Within hybrid DFT (HSE06), V_O + 2 F near the a-HfO2/a-SiO2 interface (d_int = 5.5 Å (in a-SiO2, from interface #1)) (remark: one site in one model; not checked against measurements) is found to have an Eb relative to 2 free F atoms (positive if bound), at fixed charge q = 0 of 9.23 eV, a total binding energy with respect to 2 isolated F atoms (positive = stable), Fermi level at the a-HfO2 valence band edge of 6.45 eV, an Eb relative to 2 free F atoms (positive if bound), EF at midgap of a-HfO2 of 9.23 eV and an energy required to remove 2 F as free atoms, with EF at the CBM of amorphous HfO2 of 9.23 eV.